r²SCAN+rVV10 gives LaRhPtSi2 in P4/nmm a density of states within about 0.2 eV of the Fermi level of 0.364 states/eV per atom.
PBEsol predicts that Hf5 Ta1 in P-62m, #189 has a density of states within about 0.2 eV of the Fermi level of 1.235 states/eV per atom.
WC predicts that YRhC in P42/mmc has a density of states within about 0.2 eV of the Fermi level of 0.503 states/eV per atom.
OFR2 predicts that C1 Ge2 Si2 in Imm2, #44 (at 8 GPa) has a density of states within about 0.2 eV of the Fermi level of 0.086 states/eV per atom.
PBEsol gives Ag1 Ca2 in I4/mcm, #140 a density of states within about 0.2 eV of the Fermi level of 0.770 states/eV per atom.
LDA predicts that TaCo in Pm-3m (-1% biaxial strain in the (001) plane) (remark: not the ground state) has a density of states within about 0.2 eV of the Fermi level of 1.457 states/eV per atom, a mean Fermi velocity of 3.686 10⁵ m/s and a largest spin moment on one atom of 0.000 μB.
SOGGA11 gives Ni7 W1 in P-6m2, #187 (-3% uniaxial strain along [1-100]) a density of states within about 0.2 eV of the Fermi level of 1.245 states/eV per atom, an energy relative to the unstrained cell of 7.623 meV/atom and a uniaxial stress, positive in tension of -6.769 GPa.
optB86b-vdW predicts that CrRhPd6 in P4/mmm (remark: not the ground state; doubtful) has a density of states within about 0.2 eV of the Fermi level of 1.499 states/eV per atom, a spin polarisation near the Fermi level of 31.07 % and a largest spin moment on one atom of 2.884 μB.
optB88-vdW gives iridium monosilicide (IrSi) in P21/c, #14 a density of states within about 0.2 eV of the Fermi level of 0.108 states/eV per atom.
AM05 predicts that P1 Sb2 Y3 in P-3m1, #164 has a density of states within about 0.2 eV of the Fermi level of 0.188 states/eV per atom.
HSE06 gives Ag2 In1 Sb1 Se4 in I-4m2, #119 (+1% biaxial strain in the (001) plane, other dimensions held) a density of states within about 0.2 eV of the Fermi level of 0.160 states/eV per atom.
mBEEF gives LaAu2ZnPb in P4/nmm a density of states within about 0.2 eV of the Fermi level of 0.299 states/eV per atom.